Formula, Symmetry, System, Method, Remark, Result
the reaction BH3* → BH2* + H* on Mo(110) precovered with 10.7 O per nm², -, 1.12 nm² cell, r²SCAN+rVV10//rev-vdW-DF2, "the same calculation in rev-vdW-DF2 missed its lab check on clean surfaces' barriers; the layer has a lower arrangement that the search missed; the barrier may be far too high, as the path may not begin at the reactant's lowest pose; the layer rearranges into a higher form than its reference, and a lower one may exist; the barrier may be too low, as DFT didn't follow the whole path; any barrier to entering the layer is left out", energy of the activated complex relative to the reactant in the gas phase -1.46 eV
the reaction HCO* → CH* + O* on Al-terminated γ-TiAl(110), -, -, rev-vdW-DF2, not checked against measurements, ΔE of reaction with adsorbates at infinite separation -2.12 eV
scandium aluminum silicide (Sc2AlSi2), P4/mbm, structure optimized with r2SCAN, r2SCAN meta-GGA, -, average carrier speed at the Fermi level 5.02 ×10⁵ m/s
Br in place of one Al atom 5.3 Å below the Al-terminated Al3Ta(110) surface, -, -, BEEF-vdW on rescaled rev-vdW-DF2 geometries, the same calculation in rev-vdW-DF2 missed its lab check on pure metals, "reaction energy for substituting Br for Al, consuming HBr(g) and yielding ½ H2(g) and Al(s) 4.07 eV"
CsCl-type IrAl with a Σ13 (510)[001] symmetric tilt grain boundary, -, -, DFT (PBEsol), not checked against measurements, GB energy 1.258 J m-2
gas-phase dissociative electron attachment e⁻ + SnH3(NEt2) → SnH3⁻ + NEt2, -, -, ωB97M-V//ωB97X-D3(BJ), not checked against measurements, 0 K thermochemical limit for the reaction 0.64 eV
reaction Mo((CH3)3CN)2(N(CH3)2)2* → Mo((CH3)3CN)2(CH3NCH2)(N(CH3)2)* + H* on Si-terminated Mo3Si(110), -, -, optB88-vdW//rev-vdW-DF2, the same calculation in rev-vdW-DF2 missed its lab check, E_a from the adsorbed reactant 0.86 eV; energy of the activated complex relative to the reactant in the gas phase -2.32 eV
interstitial H near the interface of ZrO2/SiO2 on Si(001), -, "1.0 Å into the Si from interface 1, the upper (001) face of Si against SiO2, bonded to 2 Si at charge +1, bonded to 1 Zr at charge -1, Fermi level at the VBM of Si, against H2 molecules", r2SCAN meta-GGA, one site in one model; its depth differs with its charge; not checked against measurements, E_f (q = -1) 0.48 eV
diamond cubic Si, Fd-3m, "interstitial F next to interstitial F, charge 0, C2h symmetry, atom: one of the defect's two F, with 2 Si as neighbours", r2SCAN meta-GGA, further local modes may be missing, angle between two F–Si bonds at the central fluorine atom 112 °
gas-phase reaction RuI4 → RuI3 + I, -, -, CCSD(T)//PBE0-D3(BJ), not checked against measurements; the program warned about an electronic state, reaction enthalpy for bond cleavage at 298 K 185.6 kJ mol⁻¹
"Cl interstitial defect in amorphous InGaZnO4, cooling rate = 3 K/ps", -, "site average, E_F at the conduction-band edge, referenced to ½Cl2", r2SCAN meta-GGA, a learned potential made the glass; not checked against measurements, E_f (q = -1) -0.68 eV
isolated neutral S–Ca diatomic system, -, "lowest state found, referenced to the free atoms", scalar-relativistic PBE0, not checked against measurements, V(r = 1.6 Å) 5.283 eV; V(r = 1.8 Å) -0.186 eV; V(r = 2 Å) -2.730 eV
ruthenium monosilicide (RuSi), Pm-3m, B(i), LAK + defect scattering theory, not checked against measurements; may not be converged with the cell's size, dρ_0/dc (c → 0) 7.96 μΩ cm per at.%
an isolated pair of neutral F and S atoms, -, "lowest electronic state found, relative to the separate atoms", scalar-relativistic PBE0, not checked against measurements, V(r = 0.8 Å) 71.42 eV; V(r = 0.9 Å) 37.53 eV; V(r = 1 Å) 18.58 eV; V(r = 1.1 Å) 7.963 eV; V(r = 1.2 Å) 2.048 eV; V(r = 1.3 Å) -1.165 eV
bare Ir(111), -, "surface Ir atom (bonded to 9 Ir, and to C of the adsorbate; 0.2 Å above the adsorbate-free surface's top heavy atom; one of 2 alike) beside intact adsorbed benzotriazole, coverage 0.98 per nm²", r²SCAN on r²SCAN+rVV10 geometries, -, "net Bader charge of the iridium atom in the ground state 0.04 e; QTAIM charge of Ir in the presence of the core hole, including the hole's charge -0.12 e; peak-to-peak variation of the initial-state iridium 4f7/2 shift among like atoms 0.06 eV"
AlN glass, -, "reaction Al-N + H2 → Al-H + H-N of one molecule with one Al-N bond, 3-bond average, typical sites", rev-vdW-DF2 on r²SCAN+rVV10 geometries, the same calculation in r2SCAN+rVV10 missed its lab check on reaction energies; a learned potential made the glass; the search is unsure in glasses with a metal; many such bonds gave no path; at some sites the attacked bond doesn't fully break; at some sites it includes a lasting rearrangement of the glass, "net reaction energy E_rxn (reference: molecule in vacuum and empty glass matrix, negative values favorable) 1.09 eV"
"amorphous WO3 with an OH density of 4.1 nm⁻², as a model of native W oxide", -, "reaction MoCl5 → MoCl4* + Cl* at a full inhibitor layer of (dimethylamino)trimethylsilane (bound by SiMe3(NMe2) + H* → SiC3H9* + C2H7N; 2.7 per nm²), 1.46 nm² surface unit cell, gas-phase pressure of 10 Pa", transition-state theory on optB88-vdW//r²SCAN+rVV10, "not checked against measurements; a higher saddle may lie on the way; a surface atom is drawn up, over an unknown barrier; an unconfirmed saddle; one patch of a glass that a learned potential made; with estimated vibrations", log10 of the back-reaction rate constant in s⁻¹ at 400 °C 5.0
ZrO2 in the polar orthorhombic Pca2_1 structure with Ta replacing 12.5% of the cations and 3.12% of the cation sites left empty for charge compensation, -, "fully relaxed (zero stress), one Zr27Ta4O64 SQS realization, single ferroelectric domain, Voigt axes 1 ∥ long lattice vector and 3 ∥ P counted from fluorite", DFT (PBEsol), not checked against measurements, stiffness coefficient C11 340 GPa; stiffness coefficient C22 351 GPa; stiffness coefficient C33 338 GPa; stiffness coefficient C23 115 GPa; stiffness coefficient C13 104 GPa; stiffness coefficient C12 133 GPa
near-surface C diffusion into the Si-terminated C54-TiSi2(111) slab, -, "axes a < b < c, 1.5 C atoms/nm², from its most stable site on the surface to that up to 2.15 Å deep", rev-vdW-DF2, not checked against measurements; the clean surface is partly reconstructed; a host atom moved far off its site, overall electronic energy barrier (w/o ZPVE) 1.39 eV; ZPE correction to E_a -0.03 eV; pre-exponential factor k_0 of the rate coefficient at 300 °C 9.4e+12 s⁻¹
interstitial O in amorphous In-Ga-Zn oxide (In:Ga:Zn = 2:3:1), -, "at a site where it rests at charge 0 as a peroxide ion, with O bonded to Ga at 1.89 Å, In at 2.37 Å, and O bonded to Ga at 1.94 Å, In at 2.20 Å, Fermi level at the conduction band minimum, against ½O2", HSE06 hybrid DFT, "a learned potential made the glass; not checked against measurements, and a related check on crystals missed; one site in one model", E_f (q = 0) 1.03 eV; E_f (q = -2) -0.69 eV
wurtzite-structure AlN with 8.33% of its cation sites occupied by Dy, -, "cell relaxed to zero stress, single Al44Dy4N48 SQS, all units switched together via the layered hexagonal phase", DFT (PBEsol), not checked against measurements, "switching barrier E_b 184.4 meV per formula unit; energy offset of the reversed-polarization state from the starting state, without dopant migration 0.5 meV per formula unit; spontaneous polarization P_s (half the switched charge along c) 126.3 μC cm⁻²"
isolated neutral Cl–Ar diatomic system, -, "head-on impact, CM-frame energies, lowest electronic state obtained", scalar-relativistic Hartree-Fock, not checked against measurements, apsis of the collision at 1 eV 2.360 angstrom; apsis of the collision at 3 eV 2.014 angstrom; apsis of the collision at 10 eV 1.632 angstrom; apsis of the collision at 30 eV 1.272 angstrom; apsis of the collision at 100 eV 0.975 angstrom; apsis of the collision at 300 eV 0.704 angstrom
clean Ru(0001), -, "surface Ru atom (bonded to 9 Ru, and to 2 C of the adsorbate; 0.2 Å above the adsorbate-free surface's top heavy atom) beside reacted tricarbonyl(1,3-cyclohexadiene)ruthenium (split into C8H8O2Ru (on Ru) and CO (on Ru)), 0.99 nm⁻² coverage", PBEsol ΔSCF on r²SCAN+rVV10 geometries, "its lab check passed, but had no case like this; other products may be lower", "E_B(Ru 3d5/2) (E_F = 0, calibrated to one experimental line) 279.77 eV; binding energy offset of the ruthenium 3d5/2 photoemission peak from the substrate's own peak -0.22 eV"
a-HfO2 and a-SiO2 between two TiN(001) electrodes (+1.7 O/nm²), -, O atom (bonded to 3 Hf at 2.05 to 2.25 Å; 2.9 Å from the defect's centre; 4.3 Å into the amorphous HfO2 from the electrode's outer plane) at interstitial O (2.0 Å into the amorphous HfO2 from the electrode's outer plane) in a stack, r²SCAN ΔSCF, atoms' shifts narrowly missed their lab check; one small model of the interface; includes a wider rearrangement of the stack; atoms move off their sites; the oxide's binding energies are probably too high, "E_B(O 1s) relative to E_F, calibrated to one measured peak 531.07 eV"
intermetallic CaPtIn, Pnma, "r²SCAN geometry, b < a < c setting", r2SCAN meta-GGA, -, areal ballistic conductance for transport normal to the (001) plane 0.355 ×10¹⁵ S/m²; areal ballistic conductance for transport normal to the (100) plane 0.391 ×10¹⁵ S/m²; areal ballistic conductance for transport normal to the (010) plane 0.541 ×10¹⁵ S/m²; areal ballistic conductance for transport normal to the (110) plane 0.530 ×10¹⁵ S/m²; areal ballistic conductance for transport normal to the (101) plane 0.383 ×10¹⁵ S/m²; areal ballistic conductance for transport normal to the (011) plane 0.514 ×10¹⁵ S/m²
aqueous-phase attack of H2O on the oxide of SiGe (modeled by the Ge(OH)3-OSi(OH)3 cluster) with rupture of the Ge–O bond, -, "associative route in pure H₂O, 3 explicit waters in addition to the reactants", LC-ωPBE-D3(BJ)/SMD//B3LYP-D4, this method missed its lab check, largest free energy barrier at 25 °C measured from the reactants or any preceding minimum 52.8 kJ mol⁻¹; base-10 logarithm of the per-bond Eyring rate (s⁻¹) in neat water at 25 °C 3.5
gas-phase reaction Al(OH) → Al + OH, -, -, ωB97M(2)//PBE0-D3(BJ), not checked against measurements, reaction enthalpy for bond cleavage at 298 K 550.0 kJ mol⁻¹
monoclinic hafnium(IV) oxide, P21/c, "Rh(i), spin state with total moment 1 μB for defect charge +4 and 0 μB for defect charge +3", HSE06 hybrid DFT, an unsure charge correction; the host itself traps this carrier about as well, charge-state transition level (+4/+3) referenced to the VBM 0.20 eV; charge-state transition level (+4/+3) under the CBM 5.52 eV
densified amorphous SiO2, -, "one triplet O2 molecule, at one cell's lowest site, centred 2.96 Å from the nearest atom of the undisturbed glass, closest contact O to O 2.88 Å", r²SCAN on r²SCAN+rVV10 geometries, not checked against measurements; the glass is a bond-switching model; the search can miss sites where the gas takes an electron or reacts, "ΔE_sol (free gas → dissolved state, negative if exothermic) -0.06 eV"
gas-phase dissociative ionization e⁻ + SnMeI3 → SnI3 + CH3⁺ + 2 e⁻, -, -, ωB97M-V//ωB97X-D3(BJ), not checked against measurements, 0 K thermochemical limit for the reaction 12.38 eV
isolated neutral Cl–Co diatomic system, -, "head-on impact, CM-frame energies, lowest electronic state obtained", scalar-relativistic PBE0, not checked against measurements, apsis of the collision at 1000 eV 0.4783 angstrom; apsis of the collision at 3000 eV 0.3214 angstrom
the aqueous oxidation of the Si-H bond of SiH(SiH3)2-H (a cluster model of silicon) by H2O2 with HCl, -, "3 further explicit waters, etchant at 1 mol/L, its parts already together, one-step oxidation", ωB97M-V/SMD//B3LYP-D4, this method missed its lab check, ΔE_elec of the reactant complex vs. separated reactants -15.9 kJ mol⁻¹; electronic energy of the post-reaction complex with respect to the separated reactants -456.6 kJ mol⁻¹